Calculations on hexagonal Na₃Ba₃SbBi₂ in P6̄2m, #189 with PBEsol yield an average electron effective mass of 0.13 m0. With PBEsol, we obtain for CuAgHgSiS4 in I-4 an average electron effective mass of 0.11 m0. Calculations on Ba3SrCu2Si4O14 in Cm with r2SCAN (remark: doubtful) yield an average electron effective mass of 2.06 m0. With rev-vdW-DF2, we obtain for triclinic Bi₆Se₄S₂Te₃ in P1̄, #2 an average electron effective mass of 0.13 m0. Calculations on orthorhombic Cs₂YbBr₃Cl in Immm, #71 with r2SCAN yield an average electron effective mass of 0.38 m0. Calculations on monoclinic Th₂PAsO in P2/m, #10 with TASK (remark: doubtful: the gap is so narrow that the bands may be inverted) yield an average electron effective mass of 0.56 m0. With PBEsol, we obtain for triclinic Sc₄SiGe₃O₁₄ in P1, #1 an average electron effective mass of 0.70 m0. Calculations on orthorhombic Ba₃CaTe₂Se₂ in Cmmm, #65 with HLE17 (remark: doubtful) yield an average electron effective mass of 0.49 m0. With PBEsol, we obtain for triclinic Mg₃ZnCd₆S₂Te₈ in P1, #1 (remark: doubtful: it relaxed to a cell whose proportions differ from the given one's by over 8%) an average electron effective mass of 0.10 m0. With r²SCAN+D3(BJ), we obtain for a sheet of RhTeBr in P21/m (4 layers) an average electron effective mass of 0.27 m0. Calculations on monoclinic Na₂Li₂NpO₅ in Cm, #8 with HISS (remark: doubtful) yield an average electron effective mass of 8.81 m0. Calculations on monoclinic Ag₂VPO₆ in C2/m, #12 with r2SCAN (remark: doubtful) yield an average electron effective mass of 3.59 m0. With r²SCAN+D3(BJ), we obtain for monoclinic AsPN₂F₄ in Cm, #8 an average electron effective mass of 0.83 m0. With LDA, we obtain for rhombohedral B₄PAs₂Sb in R3m, #160 an average electron effective mass of 0.30 m0. With HISS, we obtain for monoclinic Ba₃MoO₆ in C2/m, #12 an average electron effective mass of 0.80 m0. Calculations on Mg2AgInSe4 in Cm with r²SCAN+rVV10 yield an average electron effective mass of 0.14 m0. With vdW-DF3-opt2, we obtain for monoclinic HfS₂Cl₂ in C2/m, #12 (remark: doubtful) an average electron effective mass of 2.28 m0. With LDA, we obtain for monoclinic Mg₂Cd₂ZnS₃Se₂ in Cm, #8 an average electron effective mass of 0.14 m0. With PBEsol, we obtain for Tl4C2Se5S in P1 (remark: doubtful) an average electron effective mass of 0.60 m0. Calculations on monoclinic Mg₂Al₃InTe₈ in Pm, #6 with PBEsol yield an average electron effective mass of 0.18 m0. With r2SCAN, we obtain for triclinic ordered PtI₀.₇₅Br₂.₂₅ in P1, #1 an average electron effective mass of 0.55 m0. Calculations on Pb3Zn2S5 in C2/m with r2SCAN yield an average electron effective mass of 0.23 m0. Calculations on tetragonal Ba₂YO₃F in P4/nmm, #129 with r2SCAN yield an average electron effective mass of 0.69 m0. Calculations on monoclinic Ca₂ZnNSb in P2₁/m, #11 with r2SCAN yield an average electron effective mass of 0.66 m0.